First-principles data

C on Si's site near the interface of SiO2 on the polar faces of 4H-SiC (2.3 Å into the amorphous SiO2 from interface 2, the C face, (000-1), of 4H-SiC against SiO2, at a site bonded to 4 O) was studied in HISS (remark: one site in one model; shallow levels aren't counted; includes a wider rearrangement of the stack; involves a charge that breaks a bond of the interface's own), where its thermodynamically stable charge state with E$_F$ at the 4H-SiC valence band maximum equals 1 e and its q at E$_F$ = E$_{CBM}$ (4H-SiC) equals -2 e. the C interstitial near the Al$_2$O$_3$/4H-SiC(0001) interface (4.0 Å into the amorphous Al2O3 from interface 2, the C face, (000-1), of 4H-SiC against Al2O3, bonded to 1 Al + 2 O at charge +2, bonded to 5 Al at charge -4) was studied in r2SCAN (remark: one site in one model; shallow levels aren't counted; includes a wider rearrangement of the stack; the defect moves or rebonds away from this site; its depth differs with its charge), where its thermodynamically stable charge state with E$_F$ at the 4H-SiC valence band maximum equals 2 e and its q at E$_F$ = E$_{CBM}$ (4H-SiC) equals -4 e.